When tetragonal Fe2NiSn [No. 123] is calculated with r2SCAN meta-GGA, the density of states N(E) averaged over approximately E_F ± 0.2 eV is 0.638 states/eV per atom, the mean Fermi velocity ⟨v_F⟩ is 4.071 10⁵ m/s, the near-E_F spin polarization is -38.63 % and the maximum atom-resolved spin moment is 2.888 Bohr magnetons.

We ran WC on L12 VPd3 (-1% biaxial strain in the (001) plane) and found that its calculated VBM–CBM gap is 0.00 eV.